1. GaAlAs2 (P-4m2) with Zn on 12.5% of the Ga sites (1.4×10²¹ cm⁻³), ordered alloy, periodic array of neutral dopants, at the undoped r2SCAN lattice, no spin-orbit coupling: HSE06 on r2SCAN geometries (remark: not checked against measurements) v_doped/v_undoped (band velocity at the Fermi surface, supercell folding corrected) 1, unfolded spectral weight at the Fermi level 87 %, Zn character of the band at the Fermi surface 4.1 %, host band weight on the substitution site before doping (at the Fermi surface) 1.9 %
2. C-substituted GaAlAs2 (P-4m2, 3.12% of Al atoms replaced, dopant density 3.4×10²⁰ cm⁻³), ordered alloy, periodic array of neutral dopants, at the undoped r2SCAN lattice, no spin-orbit coupling: TASK on r2SCAN geometries (remark: not checked against measurements) doped-to-undoped conduction band velocity ratio at the filling level for one electron per dopant, corrected for supercell band folding 0.95, fraction of spectral weight remaining in the unfolded conduction band at the one-electron-per-dopant filling level 88 %, C character of the conduction band at the Fermi level corresponding to one electron per dopant 2.9 %, conduction-band character from the original atom on the dopant site before substitution, at the one-electron-per-dopant Fermi level 0.2 %
3. V-doped Ge (Fd-3m, 6.8×10²⁰ cm⁻³, 1.56 at.% substitutional V), periodic array of neutral dopants, at the undoped r2SCAN lattice, no spin-orbit coupling, conduction band edge taken at L: HSE06 on r2SCAN geometries (remark: not checked against measurements) v_doped/v_undoped (band velocity at the Fermi surface, supercell folding corrected) 0.85, unfolded spectral weight at the Fermi level 86 %, V character of the band at the Fermi surface 7.3 %, host band weight on the substitution site before doping (at the Fermi surface) 1.6 %
4. γ-InSe (R3m) with P on 2% of the Se sites (3.4×10²⁰ cm⁻³), bulk layered crystal, periodic array of neutral dopants, site beside 3 In (in its layer's lower half, along z), at the undoped r2SCAN+rVV10 lattice, site symmetry 3m, no spin-orbit coupling: LAK on r2SCAN+rVV10 geometries (remark: not checked against measurements; another form is close in energy, and other methods may prefer it) v_doped/v_undoped (band velocity at the Fermi surface, supercell folding corrected) 0.97, unfolded spectral weight at the Fermi level 71 %, P character of the band at the Fermi surface 12 %, host band weight on the substitution site before doping (at the Fermi surface) 1.4 %
5. InAlP2 (P-4m2) with C on 3.12% of the In sites (3.4×10²⁰ cm⁻³), ordered alloy, periodic array of neutral dopants, at the undoped r2SCAN lattice, site symmetry m, no spin-orbit coupling: r2SCAN (remark: not checked against measurements; another form is close in energy, and other methods may prefer it) doped-to-undoped conduction band velocity ratio at the filling level for one electron per dopant, corrected for supercell band folding 0.85, fraction of spectral weight remaining in the unfolded conduction band at the one-electron-per-dopant filling level 69 %, C character of the conduction band at the Fermi level corresponding to one electron per dopant 2.7 %, conduction-band character from the original atom on the dopant site before substitution, at the one-electron-per-dopant Fermi level 1.4 %
6. anatase TiO2 (I41/amd) with Zr on 6.25% of the Ti sites (1.8×10²¹ cm⁻³), periodic array of neutral dopants, at the undoped r2SCAN lattice, no spin-orbit coupling: HSE06 on r2SCAN geometries (remark: not checked against measurements) doped-to-undoped conduction band velocity ratio at the filling level for one electron per dopant, corrected for supercell band folding 1.02, fraction of spectral weight remaining in the unfolded conduction band at the one-electron-per-dopant filling level 94 %, Zr character of the conduction band at the Fermi level corresponding to one electron per dopant 0.7 %, conduction-band character from the original atom on the dopant site before substitution, at the one-electron-per-dopant Fermi level 6.0 %
7. ZnTe (F-43m) with Ga replacing 3.12% of the Zn atoms (5.6×10²⁰ cm⁻³), periodic array of neutral dopants, at the undoped r2SCAN+rVV10 lattice, no spin-orbit coupling: LAK on r2SCAN geometries (remark: not checked against measurements) doped-to-undoped conduction band velocity ratio at the filling level for one electron per dopant, corrected for supercell band folding 0.96, fraction of spectral weight remaining in the unfolded conduction band at the one-electron-per-dopant filling level 81 %, Ga character of the conduction band at the Fermi level corresponding to one electron per dopant 1.5 %, conduction-band character from the original atom on the dopant site before substitution, at the one-electron-per-dopant Fermi level 1.7 %
8. GaSb (F-43m) with Zn on 1.56% of the Ga sites (2.7×10²⁰ cm⁻³), periodic array of neutral dopants, at the undoped r2SCAN+rVV10 lattice, no spin-orbit coupling: LAK on r2SCAN geometries (remark: not checked against measurements) v_doped/v_undoped (band velocity at the Fermi surface, supercell folding corrected) 0.99, unfolded spectral weight at the Fermi level 97 %, Zn character of the band at the Fermi surface 0.9 %, host band weight on the substitution site before doping (at the Fermi surface) 0.4 %
9. rutile GeO2 (P42/mnm) with Mo/(Mo+Ge) = 4.17% (1.5×10²¹ cm⁻³), periodic array of neutral dopants, at the undoped r2SCAN lattice, no spin-orbit coupling: HSE06 on r2SCAN geometries (remark: not checked against measurements) doped-to-undoped conduction band velocity ratio at the filling level for one electron per dopant, corrected for supercell band folding 0.92, fraction of spectral weight remaining in the unfolded conduction band at the one-electron-per-dopant filling level 90 %, Mo character of the conduction band at the Fermi level corresponding to one electron per dopant 3.4 %, conduction-band character from the original atom on the dopant site before substitution, at the one-electron-per-dopant Fermi level 2.4 %
10. F-43m phase of ZnSe with Cu-for-Zn substitution at 6.25% of the Zn positions (doping level 1.4×10²¹ cm⁻³), periodic array of neutral dopants, at the undoped r2SCAN lattice, no spin-orbit coupling: r2SCAN (remark: not checked against measurements; the band is ill-defined at some k-points; the mass is rough, as the band is strongly mixed) v_doped/v_undoped (band velocity at the Fermi surface, supercell folding corrected) 0.86
11. GaAs (F-43m) with Hg replacing 1.56% of the Ga atoms (3.4×10²⁰ cm⁻³), periodic array of neutral dopants, at the undoped r2SCAN lattice, no spin-orbit coupling: TASK on r2SCAN geometries (remark: not checked against measurements) v_doped/v_undoped (band velocity at the Fermi surface, supercell folding corrected) 0.91, unfolded spectral weight at the Fermi level 76 %, Hg character of the band at the Fermi surface 5.4 %, host band weight on the substitution site before doping (at the Fermi surface) 0.4 %
12. Zn2SnO4 (P4122) with Ge replacing 6.25% of the Zn atoms, i.e. 1.5×10²¹ Ge atoms per cm³, periodic array of neutral dopants, site beside 4 O, at the undoped r2SCAN lattice, site symmetry 2, no spin-orbit coupling: HSE06 on r2SCAN geometries (remark: not checked against measurements; another form is close in energy, and other methods may prefer it) doped-to-undoped conduction band velocity ratio at the filling level for one electron per dopant, corrected for supercell band folding 0.89, fraction of spectral weight remaining in the unfolded conduction band at the one-electron-per-dopant filling level 79 %, Ge character of the conduction band at the Fermi level corresponding to one electron per dopant 3.6 %, conduction-band character from the original atom on the dopant site before substitution, at the one-electron-per-dopant Fermi level 1.9 %
13. GaN (P63mc) with P on 2.78% of the N sites (1.2×10²¹ cm⁻³), periodic array of neutral dopants, at the undoped r2SCAN lattice, no spin-orbit coupling: HSE06 on r2SCAN geometries (remark: not checked against measurements) doped-to-undoped conduction band velocity ratio at the filling level for one electron per dopant, corrected for supercell band folding 0.99, fraction of spectral weight remaining in the unfolded conduction band at the one-electron-per-dopant filling level 95 %, P character of the conduction band at the Fermi level corresponding to one electron per dopant 0.8 %, conduction-band character from the original atom on the dopant site before substitution, at the one-electron-per-dopant Fermi level 1.8 %
14. 2H-stacked MoTe2 (P63/mmc) in which tungsten substitutes for 4.17% of the molybdenum atoms (impurity density 5.4×10²⁰ cm⁻³), bulk layered crystal, periodic array of neutral dopants, at the undoped r2SCAN+rVV10 lattice, no spin-orbit coupling: LAK on r2SCAN+rVV10 geometries (remark: not checked against measurements) doped-to-undoped conduction band velocity ratio at the filling level for one electron per dopant, corrected for supercell band folding 1, fraction of spectral weight remaining in the unfolded conduction band at the one-electron-per-dopant filling level 99 %, W character of the conduction band at the Fermi level corresponding to one electron per dopant 1.7 %, conduction-band character from the original atom on the dopant site before substitution, at the one-electron-per-dopant Fermi level 3.1 %
15. F-43m phase of GaP with Si-for-P substitution at 6.25% of the P positions (doping level 1.5×10²¹ cm⁻³), periodic array of neutral dopants, at the undoped r2SCAN lattice, no spin-orbit coupling: r2SCAN (remark: not checked against measurements; the mass is rough, as the band is strongly mixed) v_doped/v_undoped (band velocity at the Fermi surface, supercell folding corrected) 1.02
16. In2O3:Re (Ia-3, [Re] = 9.5×10²⁰ cm⁻³, 3.12% of In sites), periodic array of neutral dopants, site beside 6 O, at the undoped r2SCAN lattice, site symmetry -3, no spin-orbit coupling: LAK on r2SCAN geometries (remark: not checked against measurements) v_doped/v_undoped (band velocity at the Fermi surface, supercell folding corrected) 0.97, unfolded spectral weight at the Fermi level 97 %, Re character of the band at the Fermi surface 1.8 %, host band weight on the substitution site before doping (at the Fermi surface) 1.8 %
17. InSb (F-43m) with C replacing 3.12% of the Sb atoms (4.5×10²⁰ cm⁻³), periodic array of neutral dopants, at the undoped r2SCAN+rVV10 lattice, no spin-orbit coupling: LAK on r2SCAN geometries (remark: not checked against measurements) v_doped/v_undoped (band velocity at the Fermi surface, supercell folding corrected) 0.96, unfolded spectral weight at the Fermi level 93 %, C character of the band at the Fermi surface 0.8 %, host band weight on the substitution site before doping (at the Fermi surface) 2.4 %
18. GaP (F-43m) with Te replacing 3.12% of the P atoms (7.7×10²⁰ cm⁻³), periodic array of neutral dopants, at the undoped r2SCAN lattice, no spin-orbit coupling: TASK on r2SCAN geometries (remark: not checked against measurements) v_doped/v_undoped (band velocity at the Fermi surface, supercell folding corrected) 1.01, unfolded spectral weight at the Fermi level 92 %, Te character of the band at the Fermi surface 2.4 %, host band weight on the substitution site before doping (at the Fermi surface) 1.2 %
19. Zn2SnO4 (P4122) with substitutional F_O on 1.56% of O sites, 7.7×10²⁰ /cm³, periodic array of neutral dopants, site beside 3 Zn and 1 Sn, at the undoped r2SCAN lattice, site symmetry 1, no spin-orbit coupling: LAK on r2SCAN geometries (remark: not checked against measurements; another form is close in energy, and other methods may prefer it) v_doped/v_undoped (band velocity at the Fermi surface, supercell folding corrected) 0.99, unfolded spectral weight at the Fermi level 98 %, F character of the band at the Fermi surface 0.7 %, host band weight on the substitution site before doping (at the Fermi surface) 0.8 %
20. Be-substituted GaAlAs2 (P-4m2, 6.25% of Al atoms replaced, dopant density 6.8×10²⁰ cm⁻³), ordered alloy, periodic array of neutral dopants, at the undoped r2SCAN lattice, no spin-orbit coupling: LAK on r2SCAN geometries (remark: not checked against measurements) v_doped/v_undoped (band velocity at the Fermi surface, supercell folding corrected) 1, unfolded spectral weight at the Fermi level 98 %, Be character of the band at the Fermi surface 1.0 %, host band weight on the substitution site before doping (at the Fermi surface) 0.5 %
21. GaN (P63mc) with Sn on 6.25% of the N sites (2.7×10²¹ cm⁻³), periodic array of neutral dopants, at the undoped r2SCAN lattice, no spin-orbit coupling: TASK on r2SCAN geometries (remark: not checked against measurements) normalised unfolded VB group velocity vs. the undoped VB, at the one-hole-per-dopant Fermi level 0.94, Bloch spectral weight retained by the unfolded valence band at the level corresponding to one hole per dopant 53 %, Sn contribution to the valence band at the one-hole-per-dopant level 0.3 %, undoped-host share of the valence band on the replaced atom at the Fermi level for one hole per dopant 4.8 %
22. diamond (Fd-3m) with Si on 1.56% of the C sites (2.8×10²¹ cm⁻³), periodic array of neutral dopants, at the undoped r2SCAN lattice, no spin-orbit coupling: TASK on r2SCAN geometries (remark: not checked against measurements) doped-to-undoped conduction band velocity ratio at the filling level for one electron per dopant, corrected for supercell band folding 1.01, fraction of spectral weight remaining in the unfolded conduction band at the one-electron-per-dopant filling level 91 %, Si character of the conduction band at the Fermi level corresponding to one electron per dopant 2.9 %, conduction-band character from the original atom on the dopant site before substitution, at the one-electron-per-dopant Fermi level 1.6 %
23. F-43m phase of InP with Ca-for-In substitution at 6.25% of the In positions (doping level 1.2×10²¹ cm⁻³), periodic array of neutral dopants, at the undoped r2SCAN+rVV10 lattice, no spin-orbit coupling: LAK on r2SCAN geometries (remark: not checked against measurements) v_doped/v_undoped (band velocity at the Fermi surface, supercell folding corrected) 0.72, unfolded spectral weight at the Fermi level 76 %, Ca character of the band at the Fermi surface 3.7 %, host band weight on the substitution site before doping (at the Fermi surface) 1.7 %
24. InGaZnO4 (R3m) with Ge on 25% of the Zn sites (3.1×10²¹ cm⁻³), crystal with Ga and Zn in separate layers, periodic array of neutral dopants, at the undoped r2SCAN lattice, site symmetry m, no spin-orbit coupling: TASK on r2SCAN geometries (remark: not checked against measurements; the host is distorted throughout the cell) doped-to-undoped conduction band velocity ratio at the filling level for one electron per dopant, corrected for supercell band folding 0.89, fraction of spectral weight remaining in the unfolded conduction band at the one-electron-per-dopant filling level 71 %, Ge character of the conduction band at the Fermi level corresponding to one electron per dopant 4.7 %, conduction-band character from the original atom on the dopant site before substitution, at the one-electron-per-dopant Fermi level 1.9 %
25. GaAlAs2 (P-4m2) with S on 3.12% of the As sites (6.8×10²⁰ cm⁻³), ordered alloy, periodic array of neutral dopants, at the undoped r2SCAN lattice, no spin-orbit coupling: HSE06 on r2SCAN geometries (remark: not checked against measurements) v_doped/v_undoped (band velocity at the Fermi surface, supercell folding corrected) 0.99, unfolded spectral weight at the Fermi level 90 %, S character of the band at the Fermi surface 3.4 %, host band weight on the substitution site before doping (at the Fermi surface) 1.1 %
26. InAs (F-43m) with Sb replacing 3.12% of the As atoms (5.6×10²⁰ cm⁻³), periodic array of neutral dopants, at the undoped r2SCAN+rVV10 lattice, no spin-orbit coupling: TASK on r2SCAN geometries (remark: not checked against measurements) doped-to-undoped conduction band velocity ratio at the filling level for one electron per dopant, corrected for supercell band folding 1, fraction of spectral weight remaining in the unfolded conduction band at the one-electron-per-dopant filling level 97 %, Sb character of the conduction band at the Fermi level corresponding to one electron per dopant 1.4 %, conduction-band character from the original atom on the dopant site before substitution, at the one-electron-per-dopant Fermi level 1.3 %
27. ZnO:Ge (P6_3mc, N_Ge = 8.8×10²⁰ cm⁻³, substitutional on 2.08% of the Zn sublattice), periodic array of neutral dopants, at the undoped r2SCAN lattice, site symmetry 3m, no spin-orbit coupling: TASK on r2SCAN geometries (remark: not checked against measurements) v_doped/v_undoped (band velocity at the Fermi surface, supercell folding corrected) 1, unfolded spectral weight at the Fermi level 91 %, Ge character of the band at the Fermi surface 3.2 %, host band weight on the substitution site before doping (at the Fermi surface) 0.9 %
28. Mg-substituted InAlP2 (P-4m2, 6.25% of Al atoms replaced, dopant density 6.8×10²⁰ cm⁻³), ordered alloy, periodic array of neutral dopants, at the undoped r2SCAN lattice, no spin-orbit coupling: TASK on r2SCAN geometries (remark: not checked against measurements) v_doped/v_undoped (band velocity at the Fermi surface, supercell folding corrected) 0.97, unfolded spectral weight at the Fermi level 93 %, Mg character of the band at the Fermi surface 0.4 %, host band weight on the substitution site before doping (at the Fermi surface) 0.3 %
29. BP (F-43m) with S replacing 1.56% of the P atoms (6.7×10²⁰ cm⁻³), periodic array of neutral dopants, at the undoped r2SCAN lattice, no spin-orbit coupling: HSE06 on r2SCAN geometries (remark: not checked against measurements) v_doped/v_undoped (band velocity at the Fermi surface, supercell folding corrected) 0.98, unfolded spectral weight at the Fermi level 93 %, S character of the band at the Fermi surface 3.2 %, host band weight on the substitution site before doping (at the Fermi surface) 1.0 %
30. GaAlAs2 (P-4m2) with S on 1.56% of the As sites (3.4×10²⁰ cm⁻³), ordered alloy, periodic array of neutral dopants, at the undoped r2SCAN lattice, no spin-orbit coupling: TASK on r2SCAN geometries (remark: not checked against measurements) v_doped/v_undoped (band velocity at the Fermi surface, supercell folding corrected) 0.98, unfolded spectral weight at the Fermi level 73 %, S character of the band at the Fermi surface 4.4 %, host band weight on the substitution site before doping (at the Fermi surface) 0.6 %
31. AlAs (F-43m) with Be on 1.56% of the Al sites (3.4×10²⁰ cm⁻³), periodic array of neutral dopants, at the undoped r2SCAN lattice, no spin-orbit coupling: LAK on r2SCAN geometries (remark: not checked against measurements) v_doped/v_undoped (band velocity at the Fermi surface, supercell folding corrected) 0.98, unfolded spectral weight at the Fermi level 95 %, Be character of the band at the Fermi surface 0.9 %, host band weight on the substitution site before doping (at the Fermi surface) 0.3 %
32. F-43m phase of BAs with Sn-for-B substitution at 6.25% of the B positions (doping level 2.3×10²¹ cm⁻³), periodic array of neutral dopants, at the undoped r2SCAN lattice, no spin-orbit coupling: LAK on r2SCAN geometries (remark: not checked against measurements) v_doped/v_undoped (band velocity at the Fermi surface, supercell folding corrected) 0.98, unfolded spectral weight at the Fermi level 84 %, Sn character of the band at the Fermi surface 10 %, host band weight on the substitution site before doping (at the Fermi surface) 2.7 %